First-principles data

C₁₂H₁₂AgK₅N₂O₂₂S₄ (P1̄, triclinic); r2SCAN+rVV10; hydrostatic bulk modulus: 28.0 GPa
V₁₂IrAl₃ (Pmmm, orthorhombic); r²SCAN; hydrostatic bulk modulus: 177 GPa
ScIr₄Sn₆ (I4̄2m, tetragonal); r²SCAN; hydrostatic bulk modulus: 140 GPa
Ca₁₂Al₁₄O₃₃ (I4̄, tetragonal); r²SCAN; hydrostatic bulk modulus: 106 GPa
Sc₈C₃As₂ (C2/m, monoclinic); r²SCAN; hydrostatic bulk modulus: 82.1 GPa
Ba₃Sn₂Sb₂ (C2/m, monoclinic); r2SCAN+rVV10; hydrostatic bulk modulus: 33.8 GPa
PbCu₂SiS₄ (P3₂21, trigonal); r²SCAN; hydrostatic bulk modulus: 60.7 GPa
C16H14Cl2Cu2N2O2 (P21/c); r2SCAN+rVV10; hydrostatic bulk modulus: 17.7 GPa